First-principles data

cubic KTO
functional: GW (G0W0 from PBE)
calculated band gap Eg: 3.32 eV
expt.: band gap = 3.6 eV (perovskite)